Calculated properties

crystal  space group  system  functional  remark  result
EtSH adsorbed on amorphous SiO2 with 4.1 Si-CH3 per nm²  -  coverage 0.69 per nm², intact  r2SCAN+rVV10  one small patch, and a learned potential made the glass  net Bader charge on the adsorbate 0.03 e; vacuum level shift on adsorption 0.16 eV
the gas-phase reaction SiI2(CH3)2 → C2H6 + SiI2  -  -  rev-vdW-DF2//PBE0-D3(BJ)  not checked against measurements  reaction enthalpy at 298 K 170.5 kJ/mol
two-atom system of uncharged Cd and In in free space  -  lowest-energy spin-unrestricted solution found  scalar-relativistic r2SCAN  -  expectation value of S² (0.8 Å apart) 0.75; expectation value of S² (0.9 Å apart) 0.76; expectation value of S² (1 Å apart) 0.76; expectation value of S² (1.1 Å apart) 0.76; expectation value of S² (1.2 Å apart) 3.75; expectation value of S² (1.3 Å apart) 3.76
InGaZnO4 with an amorphous structure  -  O atom (bonded to 2 Ga and 1 Zn; to 1 In and 2 Ga without the defect; 2.56 Å from the defect) at an O vacancy holding two H (charge 0; as two H on metals; the missing O was bonded to 2 In and 1 Ga; nearest metals In at 2.0 Å, Ga at 2.0 Å, In at 2.9 Å, Ga at 3.6 Å and Ga at 3.9 Å)  r2SCAN  not checked against measurements; a learned potential made the glass; includes a lasting rearrangement of the glass; with the core hole its sign may differ  initial-state O 1s binding-energy shift (relative to its element's mean in the defect-free film) -0.08 eV; initial-state O 1s binding-energy shift (relative to the same atom without the defect) 0.17 eV
W (110), bare  -  tetrakis(ethylmethylamido)hafnium adsorbed on a full inhibitor layer of acetic acid (bound by AcOH → C2H3O2* + ½ H2; 7.4 per nm²), less one molecule per cell,, 1.48 nm² periodic slab model  r2SCAN+rVV10  not checked against measurements  molecular adsorption energy (negative if bound) -0.60 eV
Nb(110) with 0.8 F per nm² on its terrace  -  etch step *NbF3 + *F → NbF4(g) (the Nb is an adatom, and takes F from the terrace), 1.23 nm² cell  r2SCAN+rVV10  the open-shell product is less sure  zero-point correction to the reaction energy (to the separated products) -0.04 eV
4H-SiC  P63mc  interstitial Co, 4H polytype, charge +1, spin 1, about C3v symmetry, nucleus: Si with 4 C at 1.87 to 1.88 Å, 3.96 Å from the atom with the most spin, mean of 3 alike  PBEsol on HSE06 geometries  the isotropic part lacks core polarization  isotropic ²⁹Si hyperfine coupling a -17.4 MHz; axial ²⁹Si hyperfine coupling b (A∥ = a + 2b) -2.35 MHz
the reaction acac* + HI* → Hacac* + I* on Ni(111)  -  Hacac: acetylacetone (enol), acac: acetylacetonate  RPBE//rev-vdW-DF2  not checked against measurements  reaction energy (each species adsorbed separately) -1.61 eV
Σ9 (111)/(-1-15)[1-10] asymmetric tilt grain boundary in rock-salt MgO  -  -  r2SCAN  not checked against measurements  work of separation to the crystal's plain, relaxed faces 5.91 J/m²; work of cleaving the perfect crystal on the boundary's planes 8.32 J/m²
amorphous Si3N4 with surface densities of 4.3 NH2 and 4.3 NH per nm²  -  reaction Ru(tmm)(CO)3 → Ru(tmm)(CO)2* + CO (Ru(tmm)(CO)3 = tricarbonyl(trimethylenemethane)ruthenium) at a full inhibitor layer of butylamine (bound by BuNH2 → C4H11N*; 1.7 per nm²), less one molecule per cell,, 1.16 nm² periodic slab model  rev-vdW-DF2//r2SCAN+rVV10  not checked against measurements; its edge-sharing tetrahedra may be unusually reactive; one patch of a glass that a learned potential made; other bonds change too; the slab has a lower form  reaction energy (from the separated reactants to the adsorbed products) 0.26 eV; reaction energy (from the separated reactants to the separated products) 0.48 eV
gaseous TiHF3⁻  -  doublet, anion of: trifluorohydridotitanium  ωB97X-D3(BJ)  -  largest F-Ti-H angle 113 degrees
ZrCd  P4/nmm  r2SCAN structure  r2SCAN + Boltzmann transport with a constant mean free path  this method missed its lab check  apparent carrier density from the size of the mean Hall coefficient at 295 K 2.39 ×10²² cm⁻³; Hall mobility at 295 K per nm of mean free path 1.96 cm²/(V s)
nickel monosilicide (NiSi)  Pnma, no. 62  fluorine interstitial migration, on the way F takes a site of Si and pushes that atom out, at the highest saddle for diffusion in three dimensions, F next to 2 Si and 2 Ni  r2SCAN  -  vibrational energy ħω of F in the fixed host (lower of two modes across the path) 28 meV; vibrational energy ħω of F in the fixed host (higher of two modes across the path) 42 meV
Cu_Ni substitution at the CSL Σ9 (221)[1-10] symmetric tilt boundary in NiAl (CsCl structure)  -  solute coverage of one atom per 0.74 nm²  r2SCAN  not checked against measurements; the cut leaves faces that lie above the crystal's plain ones  Rice-Wang change in the work of separation per solute atom (negative if embrittling) (solute at its most stable site on either fracture surface) -0.39 eV; change in the work of separation per area (solute at its most stable site on either fracture surface) -0.08 J/m²; free-surface segregation energy from a substitutional site in bulk NiAl (negative if bound) (solute at its most stable site on either fracture surface) -0.74 eV
bare Mo(110)  -  reaction Mo(PhEt)2 → C16H19Mo* + H* (by C-H scission; Mo(PhEt)2 = bis(ethylbenzene)molybdenum) at a full inhibitor layer of 3-hexyne (bound by hexyne → C6H9* + ½ H2; 3.3 per nm²), 1.54 nm² cell, gas at 10 Pa  transition-state theory on r2SCAN+rVV10  not checked against measurements; a structure isn't fully relaxed; with estimated vibrations  log10 of the reaction probability per collision (250 °C) -16.4
fcc Cu Σ11[1-10](554)/(-1-18) ATGB  -  -  PBEsol  not checked against measurements; may depend on the cell's size  work of separation 2.98 J/m²
gaseous RuH(OSi(OH)(OSiH3)2)(chd)(CO)2  -  chd: 1,3-cyclohexadiene  ωB97X-V  -  dipole moment 2.98 D
bare Ru(0001)  -  reaction RuO4 → RuO3* + O* at a full inhibitor layer of CF3COOH (bound by CF3COOH → C2O2F3* + ½ H2; 6.3 per nm²), 1.57 nm² cell  r2SCAN+rVV10  not checked against measurements; the inhibitors move aside, over an unknown barrier; the top may be a constrained point on the way into the layer  transition-state energy (relative to the separated reactants) 2.27 eV; shift of the transition-state energy by the inhibitor (inhibited less uninhibited surface, each at its best site) 7.53 eV
amorphous In-Ga mixed oxide with a molar In-to-Ga ratio of 1:1  -  Ga atom (bonded to 4 O; 2.68 Å from the defect) at an O vacancy holding one H (charge +1; as H on metal; the missing O was bonded to 1 In and 3 Ga; nearest metals Ga at 1.8 Å, In at 2.0 Å, Ga at 2.5 Å, Ga at 2.7 Å and Ga at 3.0 Å)  r2SCAN  such values missed their lab check; a learned potential made the glass  quadrupole coupling C_Q of ⁷¹Ga 18.7 MHz; field-gradient asymmetry η 0.61
second transition state in the aqueous cleavage of the Ge-H bond of Ge(GeH3)(OH)2-H (a cluster model of germanium) by F⁻  -  3 further explicit waters, etchant at 1 mol/L, associative path; at this point: Ge-H breaks  B3LYP-D4/C-PCM  -  Ge-H distance (bond to the leaving group) 2.968 Å; magnitude of the imaginary frequency 70 cm-1
amorphous In-Ga-Zn-O (In:Ga:Zn = 3:1:2)  -  Ga atom (with a share of the trapped electrons; neighbours O at 1.86, 1.88 and 1.97 Å; nearest metal In at 2.61 Å; 4.73 Å from the defect) at interstitial H (charge -1; as a hydroxyl; nearest metals In at 2.3 Å, In at 2.4 Å, In at 2.4 Å, In at 2.8 Å and In at 2.9 Å)  HSE06 ΔSCF on r2SCAN geometries  not checked against measurements; a learned potential made the glass; it may ionize in a larger cell; metals trap two of the electrons, and in HSE06 such forms are almost never as stable as charge +1; without the cell's charged background, about 0.2 eV higher per unit of positive charge  core-level Ga 2p binding-energy shift (relative to its element's mean in the defect-free film) -0.55 eV
solid phase of HfBr4  -  molecular crystal, space group Pa-3, 8 formula units per primitive cell, hypothetical packing copied from the Ti analogue  r2SCAN-D4//rev-vdW-DF2  the same calculation in rev-vdW-DF2 missed its lab check on differences between like compounds; melting and decomposition are ignored; the real compound may be bridged, and far less volatile  log10 of the vapor pressure in Pa (-50 °C) 2.8; log10 of the vapor pressure in Pa (0 °C) 4.8; log10 of the vapor pressure in Pa (25 °C) 5.5; log10 of the vapor pressure in Pa (50 °C) 6.1; sublimation temperature at a vapor pressure of 1 Torr 210 K
rupture of the Mo–O bond of MoO2(OH)-OMoO2OH (a molecular model of MoO3) on attack by acetic acid in water  -  microsolvated by 3 extra waters, 1 mol/L etchant, metal binds the entering ligand first  PBE0-D3(BJ)/SMD//B3LYP-D4  this method missed its lab check; rough, as its top isn't a saddle; B3LYP-D4 and ωB97M-V disagree, so the saddle may be misplaced; the metal has fewer neighbors than in many solids, so may react far more easily than its film; the metal may hold too few waters; ωB97M-V's barriers on metals are below measured ones; forms with a further bridge, which can be much lower, were left out  Gibbs energy barrier at 25 °C (largest rise from the reactants or any minimum reached first) 37.2 kJ/mol; log10 of the Eyring rate per bond in s⁻¹ (25 °C, 1 mol/L of etchant) 6.3
two-atom system of uncharged Cl and I in free space  -  energies in the center-of-mass system, classical scattering by the repulsive branch of the lowest state identified  scalar-relativistic MP2  not checked against measurements  momentum-transfer cross section (at 100 eV) 4.69 Å²; momentum-transfer cross section (at 300 eV) 2.81 Å²; momentum-transfer cross section (at 1000 eV) 1.40 Å²